First-principles data

## CrSi2-type TaGe<sub>2</sub>
DFT-PBEsol results
E<sub>form</sub>: -0.3 eV atom⁻¹